Computed values

- TaMoIr2Co4 [No. 38]: PBEsol lowest optical phonon at the zone centre (negative if imaginary) 100.5 cm⁻¹
- chalcopyrite magnesium silicon nitride, +2.4% equibiaxial strain in (001): PET-OMAD-S (machine-learned potential) energy relative to the unstrained cell 5.758 meV/atom, mean in-plane stress, positive in tension 3.474 GPa